Calculated properties

Q: What does r²SCAN give for a neutral vacant Se site (site 5 of 8) in ordered Cd0.5Hg0.125Zn0.375Se (Cm) (32-atom host supercell, chemical potentials taken from the elemental phases)?
A: The ΔEf is 3.33 eV.

Task: estimate the PET-OMat-S (machine-learned potential) result for the (001) surface of CuAg4 (C2/m) (t_film = 11.4 Å).
Answer: γ_surf 0.83 J/m²

Task: estimate the PET-OMAD-S (machine-learned potential) result for NbAgS3 (Cmcm).
Answer: volume 17.9 Å³ per atom

Task: estimate the PBEsol+D3 result for the (100) surface of ordered Mg0.2Hg0.4Zn0.4Te (I-4m2) (t_film = 6.7 Å).
Answer: electron affinity χ 3.78 eV

Task: estimate the HSE06 result for TlAg2NaSe2 (P-3m1).
Answer: formation enthalpy -0.50 eV atom⁻¹

Q: What does r²SCAN give for the (11-20) surface of NbTiHf2N4 (R3m) (t_film = 6.2 Å)?
A: The γ_surf is 2.65 J/m².

Q: What does r²SCAN give for the (100) surface of ordered Ga0.5Al0.5P (C2/m) (t_film = 6.4 Å)?
A: The electron affinity χ is 3.11 eV.

Task: estimate the PET-MAD-S 1.6 (machine-learned potential) result for a Ga dopant on a Zn site in Zn2WTi3 (P4/mmm) (1/8 substitution).
Answer: ΔE_sub -0.61 eV

Task: estimate the HSE06 result for neutral B in an interstitial position in Al4Cu3Ag2Ti (Cm) (supercell of 30 atoms).
Answer: N(E) within ~0.4 eV of EF 0.332 states/eV per atom

Q: What does PBEsol give for a Cd dopant on a Ga site (site 1 of 5) in Ga5InP2As4 (Pmm2) (1/10 substitution)?
A: The computed largest gap near EF is 0.429 eV and the computed gap between the highest occupied and lowest unoccupied levels is 0.000 eV.

Task: estimate the PBEsol result for the (001) surface of Bi2O2Se (bismuth oxyselenide) (C2/c) (t_film = 11.5 Å).
Answer: electron affinity χ 4.49 eV

Q: What does r²SCAN give for ZnAuZr2 (P4/mmm)?
A: The N(E) within ~0.2 eV of EF is 0.937 states/eV per atom and the mean Fermi velocity ⟨vF⟩ is 3.667 10⁵ m/s.

Task: estimate the vdW-DF2 result for the (110) surface of MnCrVTi (P4mm) (t_film = 8.2 Å) (remark: doubtful: it includes the strain energy of another functional's geometry).
Answer: γ_surf 2.38 J/m²

Task: estimate the r²SCAN result for a neutral vacant Si site in Pd2LuSi2 (I4/mmm) (supercell of 25 atoms).
Answer: N(E) within ~0.4 eV of EF 0.464 states/eV per atom

Experiment gives GaP0.75As0.25 (alloy, F-43m) a band gap of 2.12 eV (300 K, indirect, single-crystal epitaxial film, optical measurement).
Q: What does PBEsol give for ordered GaP0.75As0.25 (Pm)?
A: The computed largest gap near EF is 1.281 eV and the computed gap between the highest occupied and lowest unoccupied levels is 1.281 eV.

Task: estimate the r2SCAN+rVV10 result for Ba3NiO4 (R-3c).
Answer: max. atomic spin moment ms 1.377 Bohr magnetons

Q: What does r²SCAN give for BaB6 (barium hexaboride) (Pm-3m)?
A: The computed gap between the highest occupied and lowest unoccupied levels is 0.019 eV.

Task: estimate the TM result for CoMnS2 (P-4m2) (remark: doubtful: it includes the strain energy of another functional's geometry).
Answer: formation enthalpy -0.52 eV atom⁻¹

Q: What does PBEsol give for neutral Se on the P site in Zn4P6N12Se (I-43m) (supercell of 46 atoms)?
A: The total spin magnetic moment of the cell is 1 Bohr magnetons and the max. atomic spin moment ms is 0.138 Bohr magnetons.

Task: estimate the HSE12 result for RbCrI3 (C2/m).
Answer: magnetic moment 0.80 μB/atom

Q: What does HSE06 give for YMnB4 (Pbam)?
A: The N(E) within ~0.4 eV of EF is 0.176 states/eV per atom, the electron spin polarization in an energy window around EF is 23.12 % and the max. atomic spin moment ms is 2.514 Bohr magnetons.

Task: estimate the HSE06 result for an Ag dopant on a Zn site in ordered Mg0.5Cd0.25Zn0.25O (P-4m2) (1/8 substitution).
Answer: computed gap between the highest occupied and lowest unoccupied levels 1.404 eV, total spin magnetic moment of the cell 1 Bohr magnetons and max. atomic spin moment ms 0.394 Bohr magnetons

Q: What does PBEsol give for ordered Hf0.2Zr0.7Ti0.1Zn (I4mm)?
A: The N(E) within ~0.4 eV of EF is 0.534 states/eV per atom, the polycrystalline shear modulus in the Voigt-Reuss-Hill approximation is 51.82 GPa, the Hill-averaged Young's modulus is 136.0 GPa, the energy of mixing ΔE_mix (reference states: HfZr4Zn5 and HfTi4Zn5, both in space group P4/mmm) is 4.854 meV per atom, the ν_VRH is 0.312 and the longitudinal wave speed cL in a polycrystal is 4.849 km/s.

Task: estimate the r2SCAN+D3(BJ)-ATM result for a neutral vacant Nb site (5-fold site) in Nb5BaO8 (P4/m) (28-atom host supercell, chemical potentials taken from the elemental phases).
Answer: ΔEf 3.82 eV

Task: estimate the HSE06 result for neutral Si on the Ni site (13-fold site) in Ni2Si (dinickel silicide) (Pmmn) (Si-rich case, periodic cell with 36 atoms) (remark: doubtful: it includes the strain energy of another functional's geometry).
Answer: ΔEf 0.72 eV

Q: What does r²SCAN give for the (11-20) surface of CaGeSeO6 (P312) (t_film = 4.9 Å)?
A: The electron affinity χ is 3.58 eV.

Q: What does SevenNet-0 (machine-learned potential) give for NiO2F (C2221)?
A: The lowest zone-center optical phonon frequency (negative if imaginary) is -70.42 cm^-1.

Q: What does DD-r2SCANH give for a neutral Sc-on-In antisite in ScInN2 (C2/c) (32-atom cell)?
A: The computed largest gap near EF is 2.742 eV and the computed gap between the highest occupied and lowest unoccupied levels is 2.742 eV.

Q: What does r²SCAN give for an In dopant on an Al site in B2 cobalt aluminide (1/16 substitution)?
A: The ΔE_sub is 2.27 eV.

Q: What does HSE06 give for the (110) surface of TiEuO3Cl (C2/m) (t_film = 10.7 Å) (remark: doubtful: it includes the strain energy of another functional's geometry)?
A: The γ_surf is 0.70 J/m².

Q: What does HSE06+D3(BJ) give for a Cd dopant on a Zn site (site 1 of 2) in In2Zn2S5 (R3m) (1/8 substitution)?
A: The ΔE_sub is 0.43 eV.

Task: estimate the r²SCAN result for Nb2Ta2Ti (C2/m).
Answer: a-axis length 13.63 Å, cell parameter along the b axis 4.642 Å, c-axis length 2.848 Å, theoretical density 11.09 g/cc, average nearest-neighbor distance 2.815 Å and β (conventional cell) 98.08 deg